crystal & symmetry & lab value & theory & result \\
\hline
Sr2SiTe2S2 & P21/m & - & r²SCAN+rVV10 & m_h* along b 0.31 m0; effective hole mass along the crystallographic c axis 0.85 m0; m_h* normal to the bc plane 1.0 m0 \\
Cu2MgF8 & P21/c & - & DFT-r2SCAN & m_h* along b 1.5 m0; effective mass of holes in a direction inclined at 20° to [101] 32 m0 \\
SrCuCrS3 & P21/m & - & DFT-r2SCAN & m_h* along b 0.42 m0; hole eff. mass (6° from bc-plane normal) 6.6 m0 \\
NbTeI3 & P2/c & - & r²SCAN+rVV10 & hole eff. mass (22° from a) 0.77 m0; [101] hole mass 1.5 m0; m_h* along b 4.7 m0 \\
CsLi2BaBr5 & P4/mmm & - & r²SCAN+rVV10 & ab-plane hole mass 1.2 m0; effective hole mass along the crystallographic c axis 14 m0 \\
LaHBrF & R-3m & - & r²SCAN+rVV10 & ab-plane hole mass 2.9 m0; effective hole mass along the crystallographic c axis 1.3 m0 \\
Sr3(Se2O5)(SeO3)Cl2 & Pnma & - & DFT-r2SCAN & m_h* along b 2.3 m0 \\
CuZnSi4O10 & P4/ncc & - & DFT-r2SCAN & ab-plane hole mass 14 m0 \\
tartaric acid & P-1 & - & r²SCAN+rVV10 & effective mass of holes in a direction inclined at 19° to [10−1] 2.5 m0; effective mass of holes in a direction inclined at 23° to [110] 13 m0; effective mass of holes in a direction inclined at 16° to [1−11] 22 m0 \\
RbNaAsH & P3m1 & - & r²SCAN+rVV10 & ab-plane hole mass 1.3 m0; effective hole mass along the crystallographic c axis 2.9 m0 \\
monoclinic indium monoselenide & - & InSe (hexagonal): hole mass 0.5 m_e (in the basal plane) & r²SCAN+rVV10 & m_h* (29° from c) 0.18 m0; m_h* along b 0.39 m0; hole eff. mass (29° from bc-plane normal) 1.1 m0 \\
C7H4ClFO & P21/c & - & r²SCAN+rVV10 & effective hole mass along the crystallographic c axis 1.6 m0; m_h* along b 9.8 m0; m_h* normal to the bc plane 13 m0 \\
Tl2CoCl2F2 & C2/m & - & r²SCAN+U+rVV10 & hole eff. mass (4° from a) 1.2 m0; m_h* along b 2.2 m0; hole mass 4° off the ab-plane normal 4.5 m0 \\
C6H3KN8O9 & P-1 & - & r²SCAN+rVV10 & m_h* (∥ a) 3.1 m0 \\
K3Mg(CO3)(PO4) & Pmmn & - & DFT-r2SCAN & m_h* (∥ a) 4.8 m0; effective hole mass along the crystallographic c axis 6.9 m0; m_h* along b 21 m0 \\
RbK2Ag3Bi2 & R-3m & - & r²SCAN+rVV10 & ab-plane hole mass 0.94 m0; effective hole mass along the crystallographic c axis 0.44 m0 \\